Calculated properties

r²SCAN + SOC predicts that holes in AgF5Zr (space group #71) has a Seebeck coefficient S at T = 300 K and doping concentration 1e+18 cm⁻³ of 758 uV/K, a Seebeck coefficient S at T = 300 K and doping concentration 1e+19 cm⁻³ of 560 uV/K, a Seebeck coefficient S at T = 300 K and doping concentration 1e+20 cm⁻³ of 363 uV/K and a Seebeck coefficient S at T = 300 K and doping concentration 1e+21 cm⁻³ of 172 uV/K.

r²SCAN + SOC predicts that holes in SrIr2Ge2 (space group I4/mmm) (remark: The undoped crystal's own electrons and holes change the coefficient by 10 μV/K or more up to 10²¹ per cm³ at 300 K, up to 10²¹ at 600 K and up to 10²¹ at 900 K, and the second set's often at heavier doping and lower temperature too. Those values, of which some even have their sign reversed, hang on the overlap, and on giving electrons and holes the same relaxation time. HSE06 gives these bands no gap) has a Seebeck coefficient S at T = 300 K and doping concentration 1e+18 cm⁻³ of 0 uV/K, a Seebeck coefficient S at T = 300 K and doping concentration 1e+19 cm⁻³ of 0 uV/K, a Seebeck coefficient S at T = 300 K and doping concentration 1e+20 cm⁻³ of 0 uV/K and a Seebeck coefficient S at T = 300 K and doping concentration 1e+21 cm⁻³ of -1 uV/K.

r²SCAN + SOC gives electrons in SiSe (space group Cmc21) (remark: The undoped crystal's own electrons and holes change the coefficient by 10 μV/K or more up to 10¹⁸ per cm³ at 600 K and up to 10¹⁹ at 900 K, and the second set's often at heavier doping and lower temperature too. Those values hang on the gap, and on giving electrons and holes the same relaxation time. r2SCAN usually makes a gap too narrow. HSE06 gives these bands a gap of 1.01 eV) a Seebeck coefficient S at T = 300 K and doping concentration 1e+18 cm⁻³ of -433 uV/K, a Seebeck coefficient S at T = 300 K and doping concentration 1e+19 cm⁻³ of -242 uV/K, a Seebeck coefficient S at T = 300 K and doping concentration 1e+20 cm⁻³ of -100 uV/K and a Seebeck coefficient S at T = 300 K and doping concentration 1e+21 cm⁻³ of -28 uV/K.

HSE06 + SOC predicts that n-type conduction in Ba3O12Sb2SrY2 (space group #146) has a Seebeck coefficient S at T = 300 K and doping concentration 1e+18 cm⁻³ of -378 uV/K, a Seebeck coefficient S at T = 300 K and doping concentration 1e+19 cm⁻³ of -190 uV/K, a Seebeck coefficient S at T = 300 K and doping concentration 1e+20 cm⁻³ of -58 uV/K and a Seebeck coefficient S at T = 300 K and doping concentration 1e+21 cm⁻³ of -40 uV/K.